First-principles data

| Compound | Symmetry | System | Functional | Remark | Result | expt. |
|---|---|---|---|---|---|---|
| B2 Ta3 | P4/mbm, #127 | substitutional Au impurity at the Ta site (12-fold site), 1/18 substitution | r2SCAN+SOC | - | density of states within about 0.4 eV of the Fermi level 0.281 states/eV per atom | - |
| CsCl-type MnPd | - | - | MGGAC | - | density of states within about 0.4 eV of the Fermi level 0.469 states/eV per atom; largest spin moment on one atom 4.252 μB | MnPd (P4/mmm): ordered moment 4.4 μB (for Mn, neutron diffraction) |
| Mn5 Si3 | P63/mcm, #193 | substitutional Co impurity at the Mn site (15-fold site), 1/20 substitution | HSEsol | - | density of states within about 0.4 eV of the Fermi level 0.300 states/eV per atom; spin polarisation near the Fermi level -29.03 %; largest spin moment on one atom 3.710 μB | - |
| Au1 C1 Zr3 | Cmcm, #63 | neutral Au-on-Zr antisite (14-fold site), 30-site supercell | HISS | - | density of states within about 0.4 eV of the Fermi level 0.461 states/eV per atom | - |
| Mg6ZnGa | C2/m | - | r2SCAN+SOC | - | density of states within about 0.4 eV of the Fermi level 0.361 states/eV per atom | - |
| C3 Si1 Ti8 | R-3m, #166 | substitutional Hf impurity at the Ti site (3-fold site), 1/16 substitution | r2SCAN+SOC | - | density of states within about 0.4 eV of the Fermi level 0.638 states/eV per atom | - |
| Cr1 Ir1 Ti2 | P4/mmm, #123 | substitutional Ag impurity at the Ir site, 1/8 substitution | vdW-DF2 | doubtful: the result may owe much to the strain of another method's geometry | density of states within about 0.4 eV of the Fermi level 0.978 states/eV per atom; spin polarisation near the Fermi level -10.73 %; net spin moment of the cell 1.833 μB; largest spin moment on one atom 0.317 μB | - |
| Sc2ZrS3 | P63/mmc | Hf substituting for Zr, 1 in 6 | N12 | - | density of states within about 0.4 eV of the Fermi level 0.476 states/eV per atom | - |
| Bi1 Ca2 N1 Zn1 | P4/mmm, #123 | - | PBEsol+D3(BJ) | - | density of states within about 0.4 eV of the Fermi level 0.134 states/eV per atom | - |
| Y5Zn2Bi | I4/mcm | Pd substituting for Zn, 1 in 8 | hybrid DFT (HSE06) | - | density of states within about 0.4 eV of the Fermi level 0.573 states/eV per atom | - |
| Al2 Co1 Rh1 | Fm-3m, #225 | - | HSE12s | - | density of states within about 0.4 eV of the Fermi level 0.247 states/eV per atom | - |
| In3 Mg2 S8 V1 | R-3m, #166 | neutral vacant S site (next to 2 In, 1 Mg and 1 V), 28-site supercell | DFT (r2SCAN) | - | density of states within about 0.4 eV of the Fermi level 0.189 states/eV per atom; spin polarisation near the Fermi level 94.45 %; net spin moment of the cell 5.982 μB; largest spin moment on one atom 2.461 μB | - |
| IrWO5 | Amm2 | - | vdW-DF-cx | - | density of states within about 0.4 eV of the Fermi level 0.281 states/eV per atom | - |
| ZrPd12Bi3 | P4/mmm | neutral Bi vacancy (site 2 of 2), 32-atom cell | r2SCAN+D3(BJ)-ATM | - | density of states within about 0.4 eV of the Fermi level 0.460 states/eV per atom | - |
| CaYPd6 | P-6m2 | neutral H interstitial, 24-atom cell | DFT (r2SCAN) | - | density of states within about 0.4 eV of the Fermi level 0.567 states/eV per atom | - |
| Cu2SiTe4 | I-42m | - | vdW-DF3-opt1 | - | density of states within about 0.4 eV of the Fermi level 0.609 states/eV per atom | - |
| brownmillerite Ca2MnAlO5 | - | substitutional N impurity at the O site (next to 2 Al), 1/20 substitution | optPBE-vdW | - | density of states within about 0.4 eV of the Fermi level 0.099 states/eV per atom; spin polarisation near the Fermi level 64.32 %; net spin moment of the cell 14.98 μB; largest spin moment on one atom 3.389 μB | - |
| As1 Pd8 V2 | P-1, #2 | - | hybrid DFT (HSE06) | - | density of states within about 0.4 eV of the Fermi level 0.383 states/eV per atom | - |
| NbW2CN2 | Amm2 | - | LAK | - | density of states within about 0.4 eV of the Fermi level 0.297 states/eV per atom | - |
| Al1 In1 Te3 | R3m, #160 | substitutional Hg impurity at the Al site, 1/7 substitution | hybrid DFT (HSE06) | doubtful: the result may have an error that comes from the set-up or the analysis | density of states within about 0.4 eV of the Fermi level 0.335 states/eV per atom | - |
| As4 Ca1 Rh6 | P-6m2, #187 | substitutional P impurity at the As site (9-fold site), 1/12 substitution | DFT (r2SCAN) | - | density of states within about 0.4 eV of the Fermi level 0.447 states/eV per atom | - |
| ordered TaAs0.4P0.6 | P-6m2, #187 | neutral vacant Ta site (site 3 of 3), 30-site supercell | DFT (PBEsol) | - | density of states within about 0.4 eV of the Fermi level 0.494 states/eV per atom | - |
| O6 Pt1 Ra2 Sc1 | Fm-3m, #225 | - | HSE12s | doubtful: the cells may be in different spin or electronic states, so their differences needn't come from the stated change | density of states within about 0.4 eV of the Fermi level 0.545 states/eV per atom | - |
| ordered Ba0.5Sr0.5RuO3 | P63/mmc, #194 | - | DFT (r2SCAN) | - | density of states within about 0.4 eV of the Fermi level 0.580 states/eV per atom | - |